Simulation summary

formula, space group, theory, "E_g,dir − E_g (HSE06+SOC) [eV]", HSE06 band gap reduction due to spin-orbit coupling [eV]
HfO8PoSi2, #119, HSE06 with spin-orbit coupling, 0.04, 1.39
MgTeO4, Cmmm, HSE06 with spin-orbit coupling, 0.00, -0.01